First-principles data

zinc-blende GaAs (space group F-43m), Cu on Ga's site next to Si on Ga's site, charge -1, Cs symmetry by RPBE at r2SCAN's lattice -> average distance between the defect Si and its 4 neighbouring As atoms in a supercell of 64 lattice sites sampled at a single k-point 2.394 Å